Calculations on gaseous S(NHMe)(NEtMe) (name: (ethylmethylamido)(methylamido)sulfur) with binary-encounter-Bethe (BEB) theory on G0W0 levels//ωB97X-D3(BJ) (remark: not checked against measurements) yield an electron-impact total ionization cross section (TICS) at 10 eV of 0.466 Å², an electron-impact total ionization cross section (TICS) at 12 eV of 1.39 Å², an electron-impact total ionization cross section (TICS) at 15 eV of 3.39 Å², an electron-impact total ionization cross section (TICS) at 20 eV of 7.94 Å², an electron-impact total ionization cross section (TICS) at 30 eV of 14.6 Å² and an electron-impact total ionization cross section (TICS) at 50 eV of 20.0 Å².

With binary-encounter-Bethe (BEB) theory on G0W0 levels//ωB97X-D3(BJ), we obtain for gaseous SnMeCl (name: chloro(methyl)tin) (remark: not checked against measurements) an electron-impact total ionization cross section (TICS) at 10 eV of 0.256 Å², an electron-impact total ionization cross section (TICS) at 12 eV of 0.927 Å², an electron-impact total ionization cross section (TICS) at 15 eV of 2.65 Å², an electron-impact total ionization cross section (TICS) at 20 eV of 5.59 Å², an electron-impact total ionization cross section (TICS) at 30 eV of 9.11 Å² and an electron-impact total ionization cross section (TICS) at 50 eV of 11.3 Å².

Calculations on gaseous Pt(O2CH) (name: (formato)platinum) with binary-encounter-Bethe (BEB) theory on Hartree-Fock orbitals with an ωB97M-V threshold (remark: not checked against measurements; its ionization threshold is unsure) yield an electron-impact total ionization cross section (TICS) at 10 eV of 0.0737 Å² and an electron-impact total ionization cross section (TICS) at 12 eV of 0.487 Å².

With binary-encounter-Bethe (BEB) theory on G0W0 levels//ωB97X-D3(BJ), we obtain for gaseous Sn(vinyl)2 (name: divinyltin) (remark: not checked against measurements) an electron-impact total ionization cross section (TICS) at 10 eV of 0.515 Å², an electron-impact total ionization cross section (TICS) at 12 eV of 1.85 Å², an electron-impact total ionization cross section (TICS) at 15 eV of 3.94 Å², an electron-impact total ionization cross section (TICS) at 20 eV of 7.47 Å², an electron-impact total ionization cross section (TICS) at 30 eV of 12.1 Å² and an electron-impact total ionization cross section (TICS) at 50 eV of 15.2 Å².

Calculations on gaseous Sn(SH)2 (name: bis(sulfanyl)tin) with binary-encounter-Bethe (BEB) theory on G0W0 levels//ωB97X-D3(BJ) (remark: not checked against measurements) yield an electron-impact total ionization cross section (TICS) at 10 eV of 0.316 Å², an electron-impact total ionization cross section (TICS) at 12 eV of 1.66 Å², an electron-impact total ionization cross section (TICS) at 15 eV of 3.99 Å², an electron-impact total ionization cross section (TICS) at 20 eV of 7.44 Å², an electron-impact total ionization cross section (TICS) at 30 eV of 11.4 Å² and an electron-impact total ionization cross section (TICS) at 50 eV of 13.5 Å².

With binary-encounter-Bethe (BEB) theory on G0W0 levels//ωB97X-D3(BJ), we obtain for gaseous SiI2 (name: diiodosilylene) (remark: not checked against measurements) an electron-impact total ionization cross section (TICS) at 10 eV of 0.334 Å², an electron-impact total ionization cross section (TICS) at 12 eV of 2.05 Å², an electron-impact total ionization cross section (TICS) at 15 eV of 5.16 Å², an electron-impact total ionization cross section (TICS) at 20 eV of 9.07 Å², an electron-impact total ionization cross section (TICS) at 30 eV of 13.3 Å² and an electron-impact total ionization cross section (TICS) at 50 eV of 15.2 Å².

Calculations on gaseous RhI(CO)3 (name: tricarbonyliodorhodium) with binary-encounter-Bethe (BEB) theory on G0W0 levels//ωB97X-D3(BJ) (remark: not checked against measurements) yield an electron-impact total ionization cross section (TICS) at 10 eV of 0.626 Å², an electron-impact total ionization cross section (TICS) at 12 eV of 2.23 Å², an electron-impact total ionization cross section (TICS) at 15 eV of 4.65 Å², an electron-impact total ionization cross section (TICS) at 20 eV of 8.40 Å², an electron-impact total ionization cross section (TICS) at 30 eV of 14.3 Å² and an electron-impact total ionization cross section (TICS) at 50 eV of 19.0 Å².

Calculations on gaseous MgCpH (name: (cyclopentadienyl)hydridomagnesium) with binary-encounter-Bethe (BEB) theory on G0W0 levels//ωB97X-D3(BJ) (remark: not checked against measurements) yield an electron-impact total ionization cross section (TICS) at 10 eV of 0.329 Å², an electron-impact total ionization cross section (TICS) at 12 eV of 1.48 Å², an electron-impact total ionization cross section (TICS) at 15 eV of 3.39 Å², an electron-impact total ionization cross section (TICS) at 20 eV of 6.76 Å², an electron-impact total ionization cross section (TICS) at 30 eV of 11.3 Å² and an electron-impact total ionization cross section (TICS) at 50 eV of 14.6 Å².

Calculations on gaseous Hf(NMe2)3(O2CH) (name: tris(dimethylamido)(formato)hafnium) with binary-encounter-Bethe (BEB) theory on G0W0 levels//ωB97X-D3(BJ) (remark: not checked against measurements) yield an electron-impact total ionization cross section (TICS) at 10 eV of 0.951 Å², an electron-impact total ionization cross section (TICS) at 12 eV of 2.31 Å², an electron-impact total ionization cross section (TICS) at 15 eV of 5.66 Å², an electron-impact total ionization cross section (TICS) at 20 eV of 13.4 Å², an electron-impact total ionization cross section (TICS) at 30 eV of 24.6 Å² and an electron-impact total ionization cross section (TICS) at 50 eV of 34.0 Å².

With binary-encounter-Bethe (BEB) theory on G0W0 levels//ωB97X-D3(BJ), we obtain for gaseous GeHCl2 (name: dichlorogermyl radical) (remark: not checked against measurements) an electron-impact total ionization cross section (TICS) at 10 eV of 0.0511 Å², an electron-impact total ionization cross section (TICS) at 12 eV of 0.268 Å², an electron-impact total ionization cross section (TICS) at 15 eV of 1.77 Å², an electron-impact total ionization cross section (TICS) at 20 eV of 4.53 Å², an electron-impact total ionization cross section (TICS) at 30 eV of 8.05 Å² and an electron-impact total ionization cross section (TICS) at 50 eV of 10.5 Å².

With binary-encounter-Bethe (BEB) theory on G0W0 levels//ωB97X-D3(BJ), we obtain for gaseous [LiH]2 (name: lithium hydride dimer) (remark: not checked against measurements) an electron-impact total ionization cross section (TICS) at 10 eV of 0.589 Å², an electron-impact total ionization cross section (TICS) at 12 eV of 1.68 Å², an electron-impact total ionization cross section (TICS) at 15 eV of 3.00 Å², an electron-impact total ionization cross section (TICS) at 20 eV of 4.38 Å², an electron-impact total ionization cross section (TICS) at 30 eV of 5.49 Å² and an electron-impact total ionization cross section (TICS) at 50 eV of 5.64 Å².

With binary-encounter-Bethe (BEB) theory on G0W0 levels//ωB97X-D3(BJ), we obtain for gaseous GeCpMe3 (name: (cyclopentadienyl)trimethylgermane) (remark: not checked against measurements) an electron-impact total ionization cross section (TICS) at 10 eV of 0.501 Å², an electron-impact total ionization cross section (TICS) at 12 eV of 1.63 Å², an electron-impact total ionization cross section (TICS) at 15 eV of 4.46 Å², an electron-impact total ionization cross section (TICS) at 20 eV of 10.4 Å², an electron-impact total ionization cross section (TICS) at 30 eV of 18.8 Å² and an electron-impact total ionization cross section (TICS) at 50 eV of 25.0 Å².